Ba2ZnGa7 (P-4m2) was studied in isotropic Eliashberg theory in r²SCAN, where its superconducting T$_c$ within the isotropic approximation to Eliashberg theory equals 0.1 K. the (111) Al$_3$Tl$_4$Si$_3$O$_{12}$F surface (P$\bar{4}$3n) was studied in r²SCAN, where its E$_{surf}$ equals 1.0 J/m².